{"formula": "NiZrC", "sg": "No. 189", "xc": "DFT (r2SCAN)", "remark": "metallic, and in good metals electrons carry most of the heat", "bulk/shear modulus ratio": 2.54, "longitudinal elastic wave velocity (vl) [km/s]": 6.77, "transverse wave speed cT [km/s]": 3.44, "mean acoustic wave velocity [km/s]": 3.86, "Debye temperature θD [K]": 510, "amorphous limit of the lattice thermal conductivity [W/m-K]": 1.5}
{"formula": "PtRhMnTa", "sg": "No. 47", "xc": "DFT (r2SCAN)", "remark": "metallic, and in good metals electrons carry most of the heat", "bulk/shear modulus ratio": 2.17, "longitudinal elastic wave velocity (vl) [km/s]": 4.95, "transverse wave speed cT [km/s]": 2.65, "mean acoustic wave velocity [km/s]": 2.96, "Debye temperature θD [K]": 358, "amorphous limit of the lattice thermal conductivity [W/m-K]": 0.94}
{"formula": "ZnAgSrBa", "sg": "No. 38", "xc": "DFT (r2SCAN)", "remark": "metallic, and in good metals electrons carry most of the heat", "bulk/shear modulus ratio": 2.83, "longitudinal elastic wave velocity (vl) [km/s]": 2.64, "transverse wave speed cT [km/s]": 1.29, "mean acoustic wave velocity [km/s]": 1.45, "Debye temperature θD [K]": 133, "amorphous limit of the lattice thermal conductivity [W/m-K]": 0.28}
{"formula": "CrCe2N3", "sg": "No. 71", "xc": "DFT (r2SCAN)", "remark": "metallic, and in good metals electrons carry most of the heat", "bulk/shear modulus ratio": 1.69, "longitudinal elastic wave velocity (vl) [km/s]": 6.51, "transverse wave speed cT [km/s]": 3.74, "mean acoustic wave velocity [km/s]": 4.15, "Debye temperature θD [K]": 518, "amorphous limit of the lattice thermal conductivity [W/m-K]": 1.4}